Calculated properties

Within DFT (PBEsol), Ti$_3$Mn$_2$Fe [P4/mmm] ((001) biaxial strain, ε = -1.5%) is found to have a lowest optical phonon at the zone centre (negative if imaginary) of 110.5 cm⁻¹. Within HSE06 hybrid DFT, ScGaAlN$_3$ [I4mm] ((110) biaxial strain, ε = +1.5%) is found to have a calculated smallest direct gap of 2.006 eV, an energy relative to the unstrained cell of 5.383 meV/atom and a mean in-plane stress, positive in tension of 5.769 GPa.